Calculated properties

1. ordered Mg<sub>0.5</sub>Zn<sub>0.5</sub>O (P-6m2, #187): PET-OMat-S (machine-learned potential) mean atomic volume 11.6 Å^3/atom